Computed values

Task: estimate the RPBE//rev-vdW-DF2 result for HCOOH* → HCOO* + H* on Mo(321) precovered with 10.8 F/nm² (surface cell area 1.11 nm²) (remark: the reactant is unbound in this method, so this means little).
Answer: reaction barrier measured from the adsorbed reactant 0.88 eV